First-principles data

| formula | symmetry | system | method | remark | result |
|---|---|---|---|---|---|
| amorphous InGaZnO4 with one O atom replaced by Cl | - | at an O position whose bonds measured 1.83 and 1.85 Å to Ga and 1.96 Å to Zn before the defect was introduced | HSE06 hybrid DFT | a learned potential made the glass; not checked against measurements; one site in one model; the ion has left its site, so it's more like an interstitial near a neutral vacancy | E_c − ε(+/−) -0.76 eV |
| clean Si(001)-(2×1) with rebonded SB steps | - | reaction SiH4(g) → SiH3* + H* (dissociative adsorption) at two neighbouring rebonded atoms at a step's foot (bare Si and bare Si), 4.73 nm² supercell | r²SCAN+rVV10 | not checked against measurements; a structure isn't fully relaxed; the steps were kept buckled, though a level form with spins is lower in some methods | reaction energy relative to the separated reactants -2.44 eV |
| zinc-blende GaAs | - | Ca atom occupying a Ga lattice site (CaGa), chemical potentials referenced to the elemental phases | HSE06 hybrid DFT | a lower state may be missing; not checked against measurements | defect formation energy with E_F halfway between the VBM and CBM 0.68 eV; favored charge state for the Fermi level at the gap center -1 e; charge-state 0 formation energy (E_F at the VB maximum) 1.11 eV; charge-state -1 formation energy (E_F at the VB maximum) 1.36 eV |
| amorphous 1:3:6 indium-gallium-zinc oxide | - | O atom (neighbours Zn at 1.86 Å (which has 3 O), Ga at 1.89 Å (4 O), Zn at 1.95 Å (3 O), Zn at 2.17 Å (3 O); 2.7 Å from the defect) at an O vacancy (charge 0; the missing O was bonded to 1 Ga and 2 Zn; nearest metals Zn at 1.6 Å, Ga at 1.6 Å, Zn at 2.2 Å, Zn at 2.6 Å and Ga at 3.3 Å), 1 eV line broadening, absolute energy scale set by the measured peak of ZnO | r²SCAN with a full core hole | not checked against measurements; a learned potential made the glass | O K-edge XAS peak cross-section (1st of 2 peaks) 1.22 Mb; O K-edge XAS intensity at the top of peak 2 of 2 (as a cross section) 0.72 Mb |
| monoclinic HfO2 | - | Sr atom occupying a Hf lattice site (SrHf), net spin moment: 1 μB for charge -1, 0 μB for charge -2 | r2SCAN meta-GGA | one charge is never the lowest (negative U); from an extrapolated curve; such values missed their lab check | energy released on relaxing charge state -1 from the equilibrium geometry of charge state -2 to its own 0.92 eV; Huang–Rhys factor S for relaxation in charge state -1 from the geometry of charge state -2 30 |
| charge-compensated Dy-doped tetragonal Hf0.5Zr0.5O2 (P42/nmc) with Dy on 18.8% of cation sites and vacancies on 4.69% of O sites | - | fully relaxed, single Hf13Zr13Dy6O61 SQS | r2SCAN meta-GGA | the same calculation in r2SCAN+rVV10 missed its lab check; the polar phase is strongly distorted; a more distorted form of the stress-free polar phase is lower; the tetragonal cell is distorted, and is tetragonal only on average; nearer to cubic than to tetragonal | energy above the polar orthorhombic phase (Pca2_1) -67.3 meV per formula unit |
| amorphous 10:1:1 indium-gallium-zinc oxide | - | Ga atom (bonded to 6 O at 1.97 to 2.05 Å), pristine, quenched model 3 | LAK on r²SCAN geometries | such values missed their lab check; a learned potential made the glass | ⁷¹Ga quadrupole coupling constant (C_Q) -11.2 MHz |
| alpha-quartz SiO2 | - | native Si interstitial (Si_i), net magnetization 0 μB (q = +2), 1 μB (q = +1), metastable geometry for q = +1 | HSE06 hybrid DFT | one vibration describes it poorly; such values missed their lab check | Huang–Rhys factor S for relaxation in charge state +2 from the geometry of charge state +1 53; effective vibrational quantum ħΩ at charge +2 along the generalized coordinate Q between charge states +2 and +1 20 meV; Huang–Rhys factor S for relaxation in charge state +1 from the geometry of charge state +2 95; effective vibrational quantum ħΩ at charge +1 along the generalized coordinate Q between charge states +2 and +1 17 meV; PL band width W(0 K) for electron capture by the +2 state 0.54 eV; full width at half maximum of the emission band at 0 K for hole capture at charge +1 0.50 eV |
| amorphous In-Ga-Zn oxide (In:Ga:Zn = 4:1:1) | - | In atom (bonded to 6 O; 3.62 Å from the defect) at an O vacancy holding two H (charge 0; as two H on metals; the missing O was bonded to 2 In, 1 Ga and 1 Zn; nearest metals Ga at 2.0 Å, In at 2.4 Å, Zn at 2.4 Å, In at 2.5 Å and In at 3.2 Å) | HSE06 on r²SCAN geometries | such values missed their lab check, which had only other elements; a learned potential made the glass | ¹¹⁵In quadrupolar coupling constant C_Q 66 MHz |
| Au_ad on free-standing puckered single-layer GeSe | - | - | HSE06 hybrid DFT | not checked against measurements | binding energy of the free neutral atom to the sheet (positive if bound) 1.36 eV |
| Σ19 (532)[-111] symmetric tilt grain boundary in bcc Mo | - | - | r2SCAN meta-GGA | - | minimum Mo-Mo distance 2.50 angstrom |
| beta-SiC | - | N interstitial defect (N_i), 3C polytype, charge 0, spin 1/2, about C2v symmetry, nucleus: C with 1 N at 1.38 Å and 2 Si at 1.79 Å, with the most spin | DD-PBE0 on HSE06 geometries | - | isotropic ¹³C hyperfine coupling constant 60.8 MHz; ¹³C anisotropic hyperfine parameter b (A∥ = a + 2b) 65.4 MHz; Voronoi spin population of the atom 0.661 electrons |
| amorphous In-Ga-Zn oxide (In:Ga:Zn = 2:1:1) | - | Zn atom (bonded to 3 O; to 4 O without the defect; 2.80 Å from the defect) at interstitial H (charge -1; as a hydroxyl; nearest metals In at 2.5 Å, In at 2.7 Å, Zn at 2.8 Å, Zn at 2.8 Å and In at 2.9 Å) | HSE06 on r²SCAN geometries | such values missed their lab check; a learned potential made the glass; the structure isn't a minimum in HSE06; metals trap two of the electrons, and in HSE06 such forms are almost never as stable as charge +1; includes a lasting rearrangement of the glass | ⁶⁷Zn quadrupole coupling constant (C_Q) 15.3 MHz |
| gaseous Zn(allyl)Me | - | name: (allyl)(methyl)zinc | binary-encounter-Bethe (BEB) theory on Hartree-Fock orbitals with an ωB97M-V threshold | not checked against measurements | electron-impact total ionization cross section (TICS) at 70 eV 13.4 Å²; electron-impact total ionization cross section (TICS) at 100 eV 13.1 Å²; electron-impact total ionization cross section (TICS) at 200 eV 10.6 Å²; electron-impact total ionization cross section (TICS) at 500 eV 6.49 Å²; electron-impact total ionization cross section (TICS) at 1000 eV 4.05 Å² |
| Ru_i in amorphous HfO2 | - | q = +2, mean over supercells | r²SCAN+rVV10 on r²SCAN geometries | not checked against measurements; a learned potential made the glass; a lower path may be missing; a saddle is unconfirmed; an electronic state is unsure | E_m (10 Å, from lowest-energy site) 3.48 eV |
| dissociative ionization of gaseous Ru(C2H4)(CO) by electron impact to give Ru(CO) + C2H4⁺ + 2 e⁻ | - | - | CCSD(T)//ωB97X-D3(BJ) | not checked against measurements; some of this molecule's thresholds have a large triples correction; a ground state's spin is unsure | thermochemical reaction threshold ΔE(0 K) 12.11 eV |
| adsorbed Al(CH3)3Cl + adsorbed Cu → adsorbed Al(CH3)2Cl + adsorbed Cu(CH3) on Al-terminated θ-CuAl2(001) | - | - | harmonic transition-state theory on RPBE//rev-vdW-DF2 | the saddle is only one stage's, and another may be higher; DFT didn't follow the whole path | log10(k_rev/s⁻¹) at 300 °C, per site at unit coverages 6.0 |
| RuCl2(CO)2(ads) → RuCl(CO)2(ads) + Cl(ads) on Al-terminated RuAl(100) | - | - | r²SCAN+rVV10//rev-vdW-DF2 | this method puts whole depositions too far uphill | reaction energy at infinite separation of the adsorbed species -0.41 eV |
| one Ga atom on a substrate-free GaSe single layer with an isolated Se vacancy in the uppermost Se plane | - | - | r²SCAN+rVV10 | not checked against measurements; may not be converged; a trap on the path costs more to leave | activation energy for passing through the sheet from above, starting from the landing site 2.40 eV; energy barrier for penetration through the sheet from below, measured from the landing site 2.05 eV |
| monoclinic HfZrO4 | Pc | vacancy–Ga complex (VO–GaHf), alloy with ordered site occupancies, energetically preferred defect structure taken separately for each charge | r2SCAN meta-GGA | the supercell may bias an open shell's anisotropy; not checked against measurements | minimum principal component of the elastic dipole tensor, charge state +2, Fermi level at the valence band maximum (positive for expansion) -8.5 eV; P_2 (principal elastic dipole components ordered P_1 ≤ P_2 ≤ P_3, positive = expansive), q = +2, E_F = E_VBM -3.0 eV; elastic dipole tensor, max. principal value (q = +2, E_F at VBM, > 0 for expansion) -0.6 eV |
| the gas-phase ion-pair formation e⁻ + Sn(OMe)4 → Sn(OMe)3⁻ + OCH3⁺ (rearranged) + e⁻ | - | - | ωB97M-V//ωB97X-D3(BJ) | not checked against measurements | thermochemical reaction threshold ΔE(0 K) 7.09 eV |
| Co_i in amorphous Si2N2O | - | for q = 0, averaged over cells with only the lowest-energy site of each counted | r²SCAN+rVV10 on r²SCAN geometries | not checked against measurements; a learned potential made the glass; the guest binds to a flaw of the glass in some cells; the glass settled further in some cells | solution energy with respect to elemental bulk Co 1.67 eV; solution energy (atomic Co reference) -3.23 eV |
| gaseous GeMe3F | - | name: fluorotrimethylgermane | ωB97M-V//ωB97X-D3(BJ) | - | C 2p component of the MO emptied upon vertical ionization 63 %; Ge 4p component of the MO emptied upon vertical ionization 13 %; F 2p component of the MO emptied upon vertical ionization 10 %; H 1s component of the MO emptied upon vertical ionization 8 %; hole-orbital RMS radius (vertical ionisation) 1.9 angstrom |
| gas-phase reaction [ZrPh4]2 → 2 ZrPh4 | - | - | a collision-limit estimate on ωB97M-V//PBE0-D3(BJ) | not checked against measurements; at the collision or kT/h limit | maximum possible log10 k∞ at 300 °C, k∞ in s⁻¹ 13.1 |
| InAl7N8 | Cm | Y on In's site, an ordered alloy | DD-RSH-CAM | - | ε(+/0) − E_v 0.84 eV; E_c − ε(+/0) 4.38 eV |
| Y_i in amorphous TaN | - | atom relaxed after insertion at the largest voids, unweighted mean over sites | RPBE on r²SCAN geometries | not checked against measurements; a learned potential made the glass | solution energy with respect to elemental bulk Y -0.74 eV |
| removal of one Cl from adsorbed cyclopentadienyltitanium trichloride by AlCl3* to give CpTiCl2* and AlCl4* on Al-terminated Al3Ti(110) | - | - | harmonic transition-state theory on r²SCAN+rVV10//rev-vdW-DF2 | the same calculation in rev-vdW-DF2 missed its lab check on barriers; may include the slab's own magnetism; a lower path, on which other bonds change too, may exist | log10 k_fwd (s⁻¹ per site, unit coverages) at 200 °C 4.6; log10 k_fwd (s⁻¹ per site, unit coverages) at 300 °C 5.8; log10 k_fwd (s⁻¹ per site, unit coverages) at 400 °C 6.6; log10(k_rev/s⁻¹) at 300 °C, per site at unit coverages 2.6 |
| the gas-phase dissociative ionization e⁻ + C2HF5 → C2F5 + H⁺ + 2 e⁻ | - | parent molecule: pentafluoroethane | B2GP-PLYP-D3(BJ)//ωB97X-D3(BJ) | this method's mean absolute error is over its lab check's limit | thermochemical reaction threshold ΔE(0 K) 17.87 eV |
| amorphous 3:2:1 indium-gallium-zinc oxide | - | O atom (bonded to 1 In and 2 Ga; 3.47 Å from the defect) at interstitial H (charge +1; as a hydroxyl; nearest metals Ga at 2.4 Å, Zn at 2.5 Å, Ga at 3.1 Å, In at 3.2 Å and Zn at 3.7 Å) | LAK on r²SCAN geometries | such values missed their lab check; a learned potential made the glass | nuclear quadrupole coupling constant C_Q of ¹⁷O 5.83 MHz |
| gas-phase reaction Hf(OMe)4(thf) → Hf(OMe)4 + THF | - | thf: tetrahydrofuran | ωB97M-V//PBE0-D3(BJ) | not checked against measurements | bond dissociation enthalpy (BDE) at 298 K 56.7 kJ/mol; Gibbs energy change on reaction at 298 K and 1 bar 7 kJ/mol; Gibbs energy change on reaction at 500 K and 1 bar -27 kJ/mol; Gibbs energy change on reaction at 700 K and 1 bar -60 kJ/mol |
| Cl adatom on NH2/H-terminated AlN(10-10) (one NH2 per top Al, one H per top N) | - | coverage of 1.08 nm⁻² | r²SCAN+rVV10 | - | Bader charge on the adsorbate (net, positive for electron loss) -0.79 e; ΔE_vac on adsorption 0.88 eV; absolute Hirshfeld spin moment of the adsorbate 0.00 μ_B |
| gas-phase dissociative ionization e⁻ + YCp2 → YCp⁺ + Cp + 2 e⁻ | - | - | ωB97M-V//ωB97X-D3(BJ) | not checked against measurements | thermochemical reaction threshold ΔE(0 K) 9.65 eV |